Simulation summary

## ordered Sn0.5Si0.5O2 in Cmmm, (010) face, t_film = 16.1 Å
HSE06@PBE results
conduction band minimum below the vacuum level: 5.22 eV

## Sr8GaHg7 in I4/mmm, close pair
PET-MAD-S 1.6 (machine-learned potential) results
energy change ΔE on forming the pair from isolated defects: 0.037 eV

## CaCl2 in Fm-3m
SCAN results
calculated energy band gap: 5.38 eV
measured: CaCl2 (Pnnm): band gap 10.5 eV (single crystal, XPS and quantum yield)

## L11 PtCo, (11-20) face, t_film = 6.7 Å
DFT-PBEsol results
E_vac − E_F: 4.89 eV